When a neutral N vacancy in Sr24B7N23 (P4mm, tetragonal) is calculated with r2SCAN, the total magnetic moment change ΔM upon vacancy formation is 1 Bohr magnetons.
When a neutral S vacancy in sulvanite (VCu3S4) is calculated with r2SCAN, the total magnetic moment change ΔM upon vacancy formation is 0.00 Bohr magnetons.
We ran r2SCAN+rVV10 on a neutral Te vacancy in Cs5LaBi4Te10 (Cmcm) and found that its total magnetic moment change ΔM upon vacancy formation is 0.00 Bohr magnetons.
We ran r2SCAN on a neutral Sn vacancy in Sn4Au4Hf3 (Cm, monoclinic) and found that its total magnetic moment change ΔM upon vacancy formation is 0.00 Bohr magnetons.
When a neutral N vacancy in Al5C3N (P63mc) is calculated with r2SCAN, the total magnetic moment change ΔM upon vacancy formation is 1 Bohr magnetons.
When a neutral O vacancy in RuCoSr2O6 (C2/m, monoclinic) is calculated with r2SCAN, the total magnetic moment change ΔM upon vacancy formation is 0.00 Bohr magnetons.
We ran r2SCAN+U on a neutral O vacancy in nickel tellurite (Pbca, orthorhombic) and found that its total magnetic moment change ΔM upon vacancy formation is 0.00 Bohr magnetons.
We ran r2SCAN on a neutral O vacancy in SrLa2Al3O9 (P4/mmm) and found that its total magnetic moment change ΔM upon vacancy formation is -2.24 Bohr magnetons.
We ran r2SCAN on a neutral N vacancy in Th2CuN3 (Immm, orthorhombic) and found that its total magnetic moment change ΔM upon vacancy formation is 0.00 Bohr magnetons.
When a neutral W vacancy in Ti3V2WP6O24 (R3, rhombohedral) is calculated with r2SCAN+U, the total magnetic moment change ΔM upon vacancy formation is -4 Bohr magnetons.
We ran r2SCAN on a neutral N vacancy in V6FeCoN8 (P3m1, trigonal) and found that its total magnetic moment change ΔM upon vacancy formation is 2.13 Bohr magnetons.
When a neutral S vacancy in molybdenum monosulfide (P63/m, hexagonal) is calculated with r2SCAN+D4, the total magnetic moment change ΔM upon vacancy formation is 0.00 Bohr magnetons.